SrGeO3 in C2/c, No. 15; r²SCAN; specific heat capacity at constant volume c_V (T = 298 K) 0.463 kJ/(kg K)
BaFeN2 in Cmce; r²SCAN; specific heat capacity at constant volume c_V (T = 298 K) 0.362 kJ/(kg K)
Gd2Si2O7 in P41212, No. 92; r²SCAN; specific heat capacity at constant volume c_V (T = 298 K) 0.394 kJ/(kg K)
MgMn2V2O8 in Amm2; r2SCAN+U; specific heat capacity at constant volume c_V (T = 298 K) 0.666 kJ/(kg K)